bare TiN(100), (1-ethyl-1,4-cyclohexadiene)(ethylbenzene)ruthenium adsorbed on a full inhibitor layer of bis(dimethylamino)dimethylsilane (bound by SiMe2(NMe2)2 → SiC4H12N* + C2H6N*; 1.1 per nm²), less one molecule per cell,, 1.78 nm² cell, gas at 10 Pa
functional: transition-state theory on r²SCAN+rVV10
remark: not checked against measurements; with estimated vibrations
log10 of the equilibrium fractional coverage by the intact molecule, ignoring reactions (250 °C): -2.4